{"compound": "BiRbF6", "space_group": "No. 148", "method": "r²SCAN", "ΔHf [eV per atom]": -2.37}
{"compound": "Co2Ba2O5", "space_group": "No. 15", "method": "r²SCAN+U", "ΔHf [eV per atom]": -2.02}
{"compound": "Lu2NbO6H", "space_group": "No. 2", "system": "spin-restricted", "method": "r²SCAN", "ΔHf [eV per atom]": -3.11}
{"compound": "Na3Fe2O3(PO4)", "space_group": "P1", "method": "GGA-PBE", "ΔHf [eV per atom]": -1.82}
{"compound": "RuLaCa2O6", "space_group": "No. 36", "method": "r²SCAN", "ΔHf [eV per atom]": -2.55}
{"compound": "Pd6LuNaO8", "space_group": "No. 200", "method": "r²SCAN", "ΔHf [eV per atom]": -1.25}
{"compound": "PbCaRb2O4", "space_group": "No. 12", "method": "r²SCAN", "ΔHf [eV per atom]": -1.81}
{"compound": "RhH", "space_group": "Fm-3m", "method": "GGA-PBE", "ΔHf [eV per atom]": 0.06}
{"compound": "Cr5RbTe4Se4", "space_group": "No. 12", "method": "r²SCAN", "ΔHf [eV per atom]": -0.75}
{"compound": "AlSn2PO6", "space_group": "P-31c", "method": "r²SCAN", "ΔHf [eV per atom]": -2.13}
{"compound": "Sr2TlBi5", "space_group": "I4/mmm", "method": "r²SCAN", "ΔHf [eV per atom]": -0.37}
{"compound": "α-NaFeO2-type HfSrN2", "space_group": "No. 166", "method": "GGA-PBE", "ΔHf [eV per atom]": -1.34}
{"compound": "Y7Ni8Zn14", "space_group": "Fm-3m", "method": "r²SCAN", "ΔHf [eV per atom]": -0.37}
{"compound": "Na2CoN", "space_group": "P4/mmm", "method": "r²SCAN", "ΔHf [eV per atom]": -0.11}
{"compound": "Au3Mg", "space_group": "No. 221", "method": "r²SCAN", "ΔHf [eV per atom]": -0.39}
{"compound": "AcCs3Br6", "space_group": "No. 14", "method": "GGA-PBE", "ΔHf [eV per atom]": -1.95}
{"compound": "PdNa2H3", "space_group": "No. 65", "method": "HSE", "ΔHf [eV per atom]": -0.31}
{"compound": "RuCo2Mn3As3", "space_group": "No. 38", "method": "r²SCAN", "ΔHf [eV per atom]": -0.30}
{"compound": "LiAsO3", "space_group": "No. 161", "method": "r²SCAN", "ΔHf [eV per atom]": -1.57}
{"compound": "MnCuF6", "space_group": "No. 2", "method": "r²SCAN", "ΔHf [eV per atom]": -2.35}
{"compound": "Bi4TeS2", "space_group": "No. 160", "method": "GGA-PBEsol", "ΔHf [eV per atom]": -0.23}
{"compound": "CoRbO2", "space_group": "No. 166", "method": "GGA-PBE", "ΔHf [eV per atom]": -0.99}
{"compound": "LuSeF", "space_group": "P4/nmm", "method": "r²SCAN", "ΔHf [eV per atom]": -3.04}
{"compound": "TiLiF4", "space_group": "No. 109", "method": "r²SCAN+U", "ΔHf [eV per atom]": -3.51}